Task: estimate the HISS result for Ge substituting for Hf (GeHf) in zircon-type hafnium silicate (net spin 1 μB at charge -1 and 0 μB at charge -2) (remark: one charge is never the lowest (negative U); such values missed their lab check).
Answer: emission FWHM at 0 K for electron capture in charge state -1 0.66 eV and emission FWHM at 0 K for hole capture in charge state -2 0.53 eV